The reaction Br* + H* → HBr(g) (recombinative desorption) at the two atoms of one dimer (Si-Br and Ge-H) on otherwise H-covered Si(001)-2×1 (2.36 nm² cell) was studied in ωB97M-V//r2SCAN+rVV10 (remark: not checked against measurements), where its net reaction energy to the desorbed, separated products equals 2.88 eV. Within r²SCAN, a Zn atom (neighbours O at 1.89, 1.93, 2.16 and 2.24 Å; nearest metal Ga at 2.70 Å; 2.95 Å from the defect) at an O vacancy (charge +2; the missing O was bonded to 1 In, 1 Ga and 1 Zn; nearest metals In at 2.5 Å, Zn at 2.7 Å, Ga at 2.8 Å, Zn at 3.0 Å and In at 3.1 Å) in reduced-density amorphous InGaZnO4 (ρ = 5.24 g cm⁻³) (remark: not checked against measurements; a learned potential made the glass; without the cell's charged background, about 0.2 eV higher per unit of positive charge; with the core hole its sign may differ) is found to have an initial-state Zn 1s core-level binding energy shift relative to the Zn average in the defect-free film of 1.03 eV and a Zn 1s BE shift (initial state only, same atom, defective minus pristine) of 0.52 eV. the gas-phase dissociative ionization e⁻ + RhOCl2 → RhCl2⁺ + O + 2 e⁻ was studied in r2SCAN-D4//ωB97X-D3(BJ) (remark: not checked against measurements; a ground state's spin is unsure), where its Eth (thermochemical, 0 K) equals 13.73 eV. Within HISS + transition-state theory with r2SCAN prefactors, interstitial H in a non-crystalline In-Ga-Zn mixed oxide (In:Ga:Zn = 2:2:1 by moles of metal) (168-atom sample no. 7) (remark: a learned potential made the glass; the activation energy is too high, to judge by measurements) is found to have a log10 of the defect diffusion coefficient in cm²/s for charge state +1 at 100 °C of -18.8, a log10 of the defect diffusion coefficient in cm²/s for charge state +1 at 200 °C of -15.0, a log10 of the defect diffusion coefficient in cm²/s for charge state +1 at 300 °C of -12.6 and a log10 of the defect diffusion coefficient in cm²/s for charge state +1 at 400 °C of -10.9. a 5-layer stack of MoS2 in AbA BcB AbA BaB CbC stacking (sites lettered from the bottom, anions in capitals) was studied in rev-vdW-DF2 with spin-orbit coupling (remark: not checked against measurements), where its zone-center VBM energy with the top-side vacuum level set to zero equals -5.446 eV, its proportion of the valence-band-edge state localised in layer 1 from the bottom equals 10 %, its proportion of the valence-band-edge state localised in layer 2 from the bottom equals 41 %, its proportion of the valence-band-edge state localised in layer 3 from the bottom equals 34 %, its proportion of the valence-band-edge state localised in layer 4 from the bottom equals 13 % and its proportion of the valence-band-edge state localised in layer 5 from the bottom equals 2 %. a two-atom system of uncharged Sb and Ta in free space (lowest electronic state found, the interaction energy over the bare nuclei's repulsion) was studied in scalar-relativistic r2SCAN (remark: not checked against measurements; lacks spin-orbit coupling, which matters here), where its screening function at r = 1.8 Å equals 0.000269, its screening function at r = 2 Å equals 3.32e-05, its screening function at r = 2.2 Å equals -8.61e-05 and its screening function at r = 2.4 Å equals -0.000134. Within ωB97M-V without VV10//ωB97X-D3(BJ), gaseous TaCl5 (name: tantalum pentachloride) is found to have an electric dipole moment of 0.00 D. Within LDA, anatase TiO2:Al,P (1 Al and 1 P at Ti sites, 8-formula-unit cell) (lowest arrangement found, stress-free, space group P1, the ideal anatase cell's axes a ≤ b) (remark: the same calculation in PBEsol on the r2SCAN+rVV10 structure missed its lab check) is found to have an electronic contribution to the permittivity along a of 5.77, a high-frequency relative permittivity ε∞ in the b direction of 5.37 and an optical permittivity ε∞ along c of 5.19. a two-atom system of uncharged Cs and Bi in free space (lowest electronic state found, positive if the Bi end is positive) was studied in scalar-relativistic r2SCAN, where its dipole moment at a separation of 0.9 Å equals 0.22 D, its dipole moment at a separation of 1 Å equals -1.18 D, its dipole moment at a separation of 1.1 Å equals -2.32 D, its dipole moment at a separation of 1.2 Å equals -3.30 D, its dipole moment at a separation of 1.3 Å equals -4.07 D and its dipole moment at a separation of 1.4 Å equals -4.61 D. Within ωB97X-D3(BJ), gaseous Mg(allyl) (name: (allyl)magnesium) is found to have a ZPE correction of 1.864 eV. the gas-phase dissociative electron attachment e⁻ + PbH2 → PbH⁻ + H was studied in ωB97M-V//ωB97X-D3(BJ) (remark: not checked against measurements), where its Eth (thermochemical, 0 K) equals 1.39 eV. Within RPBE//rev-vdW-DF2, the MoBr4/Al(CH3)3 process for Mo, MoBr4(g) + 2 Al(CH3)3(g) → Mo(s) + 2 Al(CH3)Br2(g) + 2 C2H6(g) (remark: this method missed its lab check, putting depositions too far uphill) is found to have a reaction energy without zero-point or thermal corrections of -4.37 eV, a ΔG_rxn (200 °C, each gas at 1 bar) of -4.39 eV, a ΔG_rxn (300 °C, each gas at 1 bar) of -4.42 eV and a ΔG_rxn (400 °C, each gas at 1 bar) of -4.45 eV. the formation of Co(CH2CHCH)(CO)3* and H* from Co(CH2CHCH2)(CO)3* on the Co/Si-terminated CoSi(100) slab at an initial coverage of 14.1 Si* per nm² (1.56 nm² cell) was studied in rev-vdW-DF2 (remark: this method missed its lab check on clean surfaces' barriers; the surface itself rearranges; an adsorbed state may be short-lived), where its ETS − E(separately adsorbed products) equals 1.75 eV. the aqueous cleavage of the Sn-O bond of Sn(CH3)(OH)2-OSn(OH)2CH3 (a cluster model of a tin-oxo resist) by NH3 (3 further explicit waters, etchant at 1 mol/L, an alternative to the lowest path found, a path on which the metal first binds the new group) was studied in ωB97M-V/SMD//B3LYP-D4 (remark: this method missed its lab check; the metal has fewer neighbors than in many solids, so may react far more easily than its film; the metal may hold too few waters; ωB97M-V's barriers on metals are below measured ones; forms with a further bridge, which can be much lower, were left out), where its effective activation Gibbs energy at 25 °C (maximum rise above the lowest preceding minimum, reactants included) equals 24.6 kJ mol⁻¹. self-trapped holes (a peroxide at charge +2) in amorphous In-Ga-Zn oxide (In:Ga:Zn = 3:2:1) (on atoms within a few Å of an O site at the top of the valence band, originally bonded to Zn at 1.90 Å, In at 2.08 Å, In at 2.10 Å) was studied in HISS (remark: a learned potential made the glass; not checked against measurements, and a related check on crystals missed; one site in one model), where its (+2/0) thermodynamic transition level below the conduction band edge equals 1.90 eV and its (+2/0) thermodynamic transition level above the valence band edge equals 1.47 eV. interstitial oxygen at an asymmetric 22° grain boundary in hexagonal close-packed ruthenium, boundary planes (10 -9 -1 7)/(5 -11 6 7) (site ranked 114 of 136 from the most stable by a learned potential, 0.84 solute atoms per nm²) was studied in PBEsol + Landauer transport (remark: the same calculation in r2SCAN missed its lab check on pure metals' clean boundaries), where its excess specific resistance relative to the clean boundary equals 0.070 fΩ m², its specific resistance (resistance × area) equals 0.738 fΩ m², its ⟨R⟩ for electrons impinging from the (10 -9 -1 7) grain equals 53.3 %, its ⟨R⟩ for electrons impinging from the (5 -11 6 7) grain equals 54.4 % and its Landauer–Büttiker conductance per unit area equals 0.7296 ×10¹⁵ S/m².